Simulation summary

formula, space group, case, functional, remark, result
Sr3Al2P4, C2/c, "H interstitial, in the growth that favours it most", r²SCAN with HSE06 band edges, -, formation energy with Fermi level at valence band top (charge +1) 0.32 eV; formation energy with Fermi level at valence band top (charge -1) 3.06 eV
Ca5Ga2Sb6, Pbam, "Sb-site Se, site 4h at 0.16 0.09 0.5, in the growth that favours it most", r²SCAN+rVV10 with HSE06 band edges, further charges may be stable, formation energy with Fermi level at valence band top (charge +1) 0.94 eV; formation energy with Fermi level at valence band top (charge -1) 1.64 eV
Mg2B2O5, P-1, "O-site F, site 2i at 0.27 0.72 0.51, in the growth that favours it most", r²SCAN with HSE06 band edges, -, formation energy with Fermi level at valence band top (charge +1) -2.56 eV; formation energy with Fermi level at valence band top (charge 0) 2.73 eV; formation energy with Fermi level at valence band top (charge -1) 7.10 eV
Li5La5Si4N12, P-4b2, "Si antisite on the Li site, site 2c at 0 0.5 0, in the growth that favours it most", r²SCAN with HSE06 band edges, further charges may be stable, formation energy with Fermi level at valence band top (charge +3) -5.56 eV; formation energy with Fermi level at valence band top (charge +1) 0.29 eV